First-principles data

Ca2IrPt3Si4 (space group #115), neutral interstitial nitrogen, supercell size: 30 atoms, reference: pure elements / SevenNet-l3i5 (machine-learned potential) / ΔEf: 0.89 eV